Calculated properties

Compound  Symmetry  System  lab value  Theory  Result
WReSe4  P-6m2, no. 187  -  -  LDA  electronic DOS in a window of about ±0.2 eV centered on the Fermi energy 0.587 states/eV per atom; largest local magnetic moment (spin contribution) 0.000 μ_B
scandium orthoaluminate  I4/mcm, no. 140  -  ScAlO3 (perovskite, Pnma): density = 4.28 g/cm³  PBE  density 4.164 g/cm³; average distance from each atom to its closest neighbor 1.921 Å; cell parameter a 5.160 Å; unit-cell edge length c 7.184 Å; average distance from the Sc site to its 8 nearest neighbors 2.387 Å
PtTe2  P-3m1  +3% uniaxial strain along [0001], other dimensions held  -  rev-vdW-DF2  lowest zone-center optical phonon frequency (negative if imaginary) 102.1 cm⁻¹
CsBr  P63/mmc  -  CsBr (CsCl type, Pm-3m): formation enthalpy = -94.3 kcal/mol (298 K)  MACE-MPA-0+D3(BJ) (machine-learned potential)  heat of formation -1.97 eV per atom
titanium diboride  P6/mmm, no. 191  under an applied pressure of 16 GPa  -  MS2  electronic DOS in a window of about ±0.2 eV centered on the Fermi energy 0.122 states/eV per atom
Cd6S3Se2Te  Cm, no. 8  ε_[010] = +1.6%, uniaxial  -  PBEsol  atomic volume 27.5 Å3/atom
HfZrTi2Mo2N6  Pm, no. 6  +1% isotropic strain within the (001) plane  -  r²SCAN  atomic volume 10.7 Å3/atom
LiAgCSe3  Cc, no. 9  -  -  PBEsol  cell parameter a 10.81 Å; b 6.335 Å; unit-cell edge length c 7.867 Å; density 4.886 g/cm³; average distance from each atom to its closest neighbor 2.101 Å; angle between the a and c axes of the conventional cell 113.4 °